compound; symmetry; case; method; remark; H₂O dissociation final-state energy E_FS (adjacent fragments, ML potential energies and geometries) [eV]
Ti3TlN; Pm-3m; (100) surface; PET-MAD, on structures that it relaxed and DFT didn't; on the Ti2N side of (100), O next to Ti, H to N; -1.79
LuWO₄(010); P2/c; -; PET-MAD, on structures that it relaxed and DFT didn't; on (010), O next to Lu and W, H to O; -0.66
Cu3Be; P4/mmm; (102) surface; PET-MAD, on structures that it relaxed and DFT didn't; on (102), next to Be and Cu; -1.51